DFT results

Formula; Space group; Case; Method; Result; experimental value
(H3O)2SO4·6H2O; Cc; -; r²SCAN+rVV10; "average Bader volume of H 1.6 Å3; average Bader volume of S 3.6 Å3; average Bader volume of O 18.4 Å3"; -
AlN; R3m; -; DFT (r2SCAN); ΔH_f -1.62 eV per atom; AlN (P63mc): formation enthalpy = -318 kJ/mol (298.15 K)
Cu2NiSbS4; I-42m; -; DFT (r2SCAN); "magnitude of the Ni quadrupole coupling constant 28.1 MHz; highest Ni NQR frequency 14.1 MHz; principal EFG component V_zz at the Sb site -1.98 ×10²¹ V/m²; asymmetry parameter of the electric field gradient at Sb 0.12; magnitude of the Sb quadrupole coupling constant 26.0 MHz; highest Sb NQR frequency 7.78 MHz"; -
TiAl3-type VPd3; -; -; DFT (r2SCAN); density of states at the Fermi level 0.72 per eV per atom; -
calcium tin chloride CaSn2Cl6; #14; 119Sn Mössbauer spectrum; r²SCAN+rVV10; "chemical isomer shift of tin relative to SnO2 or CaSnO3 4.00 mm/s; quadrupole splitting ΔE_Q of Sn 0.73 mm/s; principal EFG component V_zz at the Sn site -8.82 ×10²¹ V/m²; asymmetry parameter of the electric field gradient at Sn 0.12"; -
intermetallic MoGa; #129; -; DFT (r2SCAN); ΔH_f -0.08 eV per atom; -
RbCaPuBr6; P-31c; -; r²SCAN+U; ΔH_f -2.12 eV per atom; -
gallium rhodium oxide GaRhO3; #36; -; r²SCAN+rVV10; "energy above the ground-state hull 97 meV per atom; cohesive energy E_c 4.94 eV per atom; density ρ 6.86 g/cc"; -
intermetallic Sc8RuZn2; #12; -; DFT (r2SCAN); "average Bader volume of Sc 14.6 Å3; average Bader volume of Ru 42.6 Å3; average Bader volume of Zn 35.1 Å3"; -
scandium protactinium sulfide ScPaS4; #12; -; r²SCAN+rVV10; "hole DOS mass m_dh 1.4 m₀; valence band effective density of states N_v at room temperature 4e+19 cm⁻³; valence-band separation E_v1 − E_v2 0.76 eV"; -
intermetallic ScAu4Zn3; #123; -; DFT (r2SCAN); "R(450 nm) 57 %; R(550 nm) 63 %; R(633 nm) 66 %; R(650 nm) 67 %"; -
intermetallic Hf3Zr4Co2; #12; -; DFT (r2SCAN); "DOS at E_F with SOC 0.95 per eV per atom; cohesive energy per atom with spin-orbit coupling (SOC) 5.58 eV per atom"; -